DFT results

At the HISS level, the (11-20) surface of TlCoBiCl6 in P312 (6.7 Å film) shows a computed bandgap energy of 5.00 eV. According to HISS, a (001) slab of lead sesquioxide (Pb₂O₃) (about 9 Å thick, with Ge for the outermost Pb) has a computed bandgap energy of 0.55 eV. According to r²SCAN+rVV10, Mn2FePtNi6Pd2 in P1 has a computed bandgap energy of 0.00 eV. At the r²SCAN level, the rhombohedral Mg₈Ag₆Sn (101̄1) surface in R3̄, #148 (12.8 Å film) shows a computed bandgap energy of 0.00 eV.